Computed values

Calculations on GdWO4Cl (C2/m) with r2SCAN yield a stiffness matrix element C44 of 14.3 GPa, a stiffness matrix element C55 of 32.4 GPa, a stiffness matrix element C66 of 4.3 GPa, a stiffness matrix element C15 of 9.7 GPa, a stiffness matrix element C25 of -2.5 GPa and a stiffness matrix element C35 of -4.3 GPa.

With r2SCAN, we obtain for orthorhombic GeLiNbO5 (Pnma) a shear modulus μ of 50.6 GPa, a tensile modulus of 131 GPa, a Poisson ratio (ν) of 0.29, a density ρ of 4.28 g/cm^3, a B of 102 GPa and an A^U of 0.51.